Q: What does LDA on r2SCAN+rVV10 geometries give for an unsupported (110) nanosheet comprising 8 cationic layers of c-HfO2 (Fm-3m) (after adsorption of 3 H2O per 36 Å² on each of the two surfaces) (remark: not checked against measurements; the film left that phase as it relaxed, and what it became depends on the search)?
A: The surface excess energy per unit area relative to the parent crystal and gaseous H2O at 0 K, averaged over both sides is -1.055 J/m2 and the excess energy over the bulk monoclinic (P21/c) polymorph and free H2O molecules at 0 K is -129.6 meV per cation.

Q: What does LDA on r2SCAN+rVV10 geometries give for a slab model of the orthorhombic Pca21 Hf0.5Zr0.5O2 (101) surface (free-standing, 12 cation layers) (polar axis: c, ordering: alternate Hf and Zr planes, adsorbates: none) (remark: not checked against measurements; includes the effect of the field from its faces' net charge; it may have no barrier to the lower form; only metastable)?
A: The surface excess energy per unit area relative to the parent crystal, averaged over both sides is 2.179 J/m2 and the relative energy ΔE referenced to monoclinic P21/c bulk is 460.4 meV per cation.